SrPbTi2O6 (P4/mmm) | SCAN | ΔE_f -3.06 eV/atom
BaSnN3 (Pm-3m), at 3 GPa | PW91 | density of states within about 0.2 eV of the Fermi energy 1.157 states/eV per atom
ordered FeSe0.5Te0.5, freestanding sheet | GGA-PBEsol (remark: doubtful) | density of states within about 0.2 eV of the Fermi energy 0.486 states/eV per atom | degree of spin polarisation around E_F -30.78 %
ZrGeO4 (P2_1) | GGA-PBE | electron band mass 0.53 mₑ